DFT results

4H-SiC, N_i, 4H polytype, charge +2, spin 1/2, about Cs symmetry, nucleus: Si with 3 C at 1.83 to 1.86 Å and 1 N at 1.84 Å, 1.84 Å from the atom with the most spin, mean of 2 alike by PBEsol on HSE06 geometries (remark: the isotropic part lacks core polarization) => isotropic hyperfine constant a(²⁹Si) 5.55 MHz, anisotropic part b of the silicon-29 hyperfine interaction (where A∥ = a + 2b) -0.47 MHz
an O vacancy in amorphous In-Ga-Zn oxide (In:Ga:Zn = 10:1:1), 177-atom sample no. 4 by r2SCAN + transition-state theory (remark: a learned potential made the glass; not checked against measurements; a lower path may be missing) => lg(D / cm² s⁻¹) at 100 °C for q = +2 -18.1, lg(D / cm² s⁻¹) at 200 °C for q = +2 -14.8, lg(D / cm² s⁻¹) at 300 °C for q = +2 -12.7, lg(D / cm² s⁻¹) at 400 °C for q = +2 -11.3
(N2)_i in amorphous In–Ga–Zn–O (In:Ga:Zn = 1:2:1), void-edge site that at charge 0 holds an end-on N2 molecule, distal N not bonded to a metal, proximal N 2.50 Å from In, Fermi energy at the conduction band bottom, N2 gas as reference by HSE06 (remark: a learned potential made the glass; not checked against measurements; without dispersion; one site in one model) => formation energy of the defect in the 0 charge state 0.79 eV
aqueous conversion of [Ca(C2H3O2)(H2O)6]⁺ (dodecahedral, singlet, ligand bound by 2 carboxyl O) to [Ca(C2H3O2)(H2O)7]⁺ (square antiprismatic, singlet, ligand bound by 1 carboxyl O), balanced by liquid water; ligand, in any protonation state: acetate by PBE0-D3(BJ)/SMD//B3LYP-D4 with no outer waters (remark: not checked against measurements) => standard-state Gibbs free energy change (25 °C) 4.0 kJ/mol